Calculations on monoclinic MgZn5S5Se (No. 8) with PET-OMAD-S (machine-learned potential) yield a volume of 20.2 Å³ per atom.
With GGA-PBEsol, we obtain for Cd4Se3O (P-43m) a formation energy of -0.61 eV per atom.